Simulation summary

compound & case & functional & remark & result \\
\hline
hydroxylated monoclinic ZrO2(-111), with 4.5 bridging OH per nm² & reaction MoCl5 → MoCl4* + Cl* at a full inhibitor layer of acetylacetone (enol) (bound by Hacac + OH* → C5H7O2* + H2O; 3.0 per nm²), less one molecule per cell,, 1.33 nm² cell & optB88-vdW//r2SCAN+rVV10 & not checked against measurements; the reference layer relaxed to a lower form & reaction energy (from the separated reactants to the adsorbed products) -1.85 eV \\
wurtzite CoO(0001) with 5.7 bridging OH per nm² (a model of cobalt's native oxide) & reaction O-H* + Mo(NMe2)4 → O-Mo(NMe2)3* + HNMe2 (Mo(NMe2)4 = tetrakis(dimethylamido)molybdenum), 1.40 nm² cell & optB88-vdW//r2SCAN+rVV10 & not checked against measurements; this method nearly closes the oxide's gap & reaction energy (from the separated reactants to the adsorbed products) -2.37 eV; reaction energy (from the separated reactants to the separated products) -1.63 eV; desorption energy of the gaseous product 0.75 eV \\
bare ruthenium(0001) & reaction ethanedithiol → C2H5S2* + H* (by C-H scission; ethanedithiol = 1,2-ethanedithiol), simulation cell cross-section 1.01 nm² & optB88-vdW//r2SCAN+rVV10 & not checked against measurements & reaction energy (from the separated reactants to the adsorbed products, with the surface annealed) -2.77 eV \\
adsorbate-free GaN(10-10) with one Sc incorporated in the top layer at the closest like site not bonded to the reaction center & reaction NH3(g) → NH2* + H* (dissociative adsorption; NH2 goes to the Ga atom and H to the N atom) at two bonded surface atoms (bare Ga and bare N), periodic surface cell, 1.32 nm² & RPBE//r2SCAN+rVV10 & not checked against measurements & reaction energy (from the separated reactants to the product) -2.15 eV \\
vitreous Al2O3 & reaction Al-O + H2O → Al-OH + H-O of one molecule with one Al-O bond, for cleavage of one 1.83 Å bond chosen for its low transition- and final-state energies, with attack on Al bound to 5 O and the leaving O bridging 3 Al at 118° and 148° to the cleaved bond & rev-vdW-DF2 on r2SCAN+rVV10 geometries & the same calculation in r2SCAN+rVV10 missed its lab check on reaction energies; a learned potential made the glass; other bonds change too; the search is unsure in glasses with a metal; includes a lasting rearrangement of the glass & reaction energy (from the free gas and the empty glass, negative if favourable) -0.85 eV \\
SiHCl2* → SiCl2* + H* step on the Si-terminated PtSi(011) slab (axes b < a < c) & - & r2SCAN+rVV10//rev-vdW-DF2 & not checked against measurements & reaction energy (each species adsorbed separately) -0.32 eV \\
clean vicinal Si(001)-2×1 with rebonded SB steps & reaction GeH2(g) → GeH2* (addition to dangling bonds; the Ge atom bridges the two sites) at two neighbouring rebonded atoms at a step's foot (bare Si and bare Si), periodic surface cell, 4.73 nm² & RPBE//r2SCAN+rVV10 & not checked against measurements; a structure isn't fully relaxed; its electronic state is in doubt; the steps were kept buckled, though a level form with spins is lower in some methods & reaction energy (from the separated reactants to the product) -2.62 eV \\
the reaction Mo(C6H6)(CO)* → Mo(CO)* + C6H6* on Mo(110) precovered with 8.0 O per nm² & 1.12 nm² cell & RPBE//rev-vdW-DF2 & this method puts whole depositions too far uphill; the layer rearranges into a higher form than its reference, and a lower one may exist & reaction energy (each species adsorbed separately) 1.20 eV \\
elementary step Rh(CH2CHCH)(CO)2* + * → Rh(CO)2* + CH2CHCH* on Rh(211) & - & rev-vdW-DF2 & this method puts whole depositions too far uphill & reaction energy (each species adsorbed separately) -0.03 eV \\
amorphous hydrogenated silicon carbide (a-SiC:H) containing 42 at.% hydrogen (Si40C44H60 model) & reaction Si-CH3 + H2 → Si-H + CH4 of one molecule with one Si-CH3 bond, min. found across such bonds & PBE0-D3(BJ) on r2SCAN+rVV10 geometries & the same calculation in r2SCAN+rVV10 missed its lab check on reaction energies; the glass is a bond-switching model & reaction energy (from the free gas and the empty glass, with the by-product removed to the gas, negative if favourable) -0.47 eV \\
the reaction CH3C(C)CH* → CH3C(C)C* + H* on Ni(111) & - & optB88-vdW//rev-vdW-DF2 & not checked against measurements & reaction energy (each species adsorbed separately) 0.15 eV \\
H2O(a) + I(a) → HI(a) + OH(a) on tetragonal WSi2(112) (Si-terminated) & - & optB88-vdW//rev-vdW-DF2 & not checked against measurements & reaction energy (each species adsorbed separately) 0.28 eV \\
bare copper(111) & reaction [C2H5O]* + MoCl5 → Cl* + [C2H5O]MoCl4* at a full inhibitor layer of ethanol (bound by EtOH → C2H5O* + ½ H2; 4.7 per nm²), simulation cell cross-section 1.48 nm² & r2SCAN+rVV10 & not checked against measurements & reaction energy (from the separated reactants to the adsorbed products) -3.20 eV; reaction energy (from the separated reactants to the separated products) -1.24 eV \\
dissociation of adsorbed SiC into adsorbed C and Si atoms on the Al/Ir-terminated IrAl(110) surface & - & optB88-vdW//rev-vdW-DF2 & not checked against measurements & reaction energy (each species adsorbed separately) -0.19 eV \\
a-HfO2 (6.7 OH/nm²) & reaction [C2H5O]* + Ru(tmm)(CO)3 → [C2H5O]Ru(tmm)(CO)2* + CO (Ru(tmm)(CO)3 = tricarbonyl(trimethylenemethane)ruthenium) at a full inhibitor layer of ethanol (bound by EtOH + OH* → C2H5O* + H2O; 5.9 per nm²), less one molecule per cell,, simulation cell cross-section 1.19 nm² & HSE06-D3(BJ)//r2SCAN+rVV10 & not checked against measurements; one patch of a glass that a learned potential made & reaction energy (from the separated reactants to the adsorbed products) 1.58 eV; reaction energy (from the separated reactants to the separated products) 1.99 eV \\
carbon-doped oxide (SiCOH) with one CH3 per Si (amorphous Si22C22O33H66 model) & reaction Si-CH3 + HF → Si-F + CH4 of one molecule with one Si-CH3 bond, scission of one 1.85 Å bond chosen for its low-energy product, with 3 O and 1 C around the attacked silicon and 3 H and 1 Si around the leaving carbon, whose other bonds lie 110°, 110° and 113° from it & r2SCAN+rVV10 & this method missed its lab check on reaction energies; the glass is a bond-switching model & reaction energy (from the free gas and the empty glass, with the by-product removed to the gas, negative if favourable) -1.73 eV \\
Al(CH3CH(CH2)CH3)F2* → Al(CH3CH(CH2)CH3)F* + F* on the Al/Ni-terminated NiAl(110) surface & - & r2SCAN+rVV10//rev-vdW-DF2 & this method puts whole depositions too far uphill & reaction energy (each species adsorbed separately) 0.84 eV \\
amorphous Si3N4 with 4.3 NH2 and 4.3 NH per nm² & reaction [C5H7O2]* + Ru(cymene)(chd) → [C5H7O2]Ru(cymene)* + chd (Ru(cymene)(chd) = (1,3-cyclohexadiene)(p-cymene)ruthenium) at a full inhibitor layer of acetylacetone (enol) (bound by Hacac + NH2* → C5H7O2* + NH3; 3.4 per nm²), less one molecule per cell,, 1.16 nm² cell & rev-vdW-DF2//r2SCAN+rVV10 & not checked against measurements; a spectator ligand has slipped on or left its metal; its edge-sharing tetrahedra may be unusually reactive; one patch of a glass that a learned potential made; the slab has a lower form & reaction energy (from the separated reactants to the separated products) 2.06 eV \\
Al(CH3)2BrCl* → Al(CH3)BrCl* + CH3* on Al-terminated γ-TiAl(110) & - & r2SCAN+rVV10//rev-vdW-DF2 & this method puts whole depositions too far uphill; the slab's lower magnetic state isn't used & reaction energy (each species adsorbed separately) -0.26 eV \\
reaction Rh(acac)(CO)2* → Rh(CO)2* + acac* on Si-terminated MnP-type RhSi(011) (axes b < a < c) & acac: acetylacetonate & rev-vdW-DF2 & this method puts whole depositions too far uphill & reaction energy (each species adsorbed separately) -0.92 eV \\
reaction of adsorbed MoNCl3 with adsorbed H to produce adsorbed MoNCl2 and HCl on the Mo/N-terminated (001) surface of β-Mo2N & - & optB88-vdW//rev-vdW-DF2 & this method puts whole depositions too far uphill & reaction energy (each species adsorbed separately) 2.11 eV \\
cleavage of fluorine from surface-bound Al(CH3)ClF, with Al(CH3)Cl and F both staying adsorbed, on Al3Ta(110) terminated by aluminum & - & optB88-vdW//rev-vdW-DF2 & this method puts whole depositions too far uphill & reaction energy (each species adsorbed separately) 0.73 eV \\
the reaction IrHF5* + H* → IrF5* + H2* on Ir(111) & - & r2SCAN+rVV10//rev-vdW-DF2 & this method puts whole depositions too far uphill & reaction energy (each species adsorbed separately) 0.40 eV \\
a-InGaZnO4 (6.9 OH/nm²) & reaction [C6H6N]* + HfCl4 → Cl* + [C6H6N]HfCl3 at a full inhibitor layer of aniline (bound by aniline + OH* → C6H6N* + H2O; 4.3 per nm²), less one molecule per cell,, simulation cell cross-section 1.16 nm² & optB88-vdW//r2SCAN+rVV10 & not checked against measurements; one patch of a glass that a learned potential made; the slab has a lower form & reaction energy (from the separated reactants to the adsorbed products) -0.59 eV \\